{"formula": "Rb2CuAuCl6", "sg": "I4/mmm", "case": "(100) surface, 14.0 Å film", "xc": "HSE06", "average nearest-neighbor distance [Å]": 2.505, "film thickness measured between the outermost atomic centers [Å]": 14.31, "shortest interatomic contact [Å]": 2.130}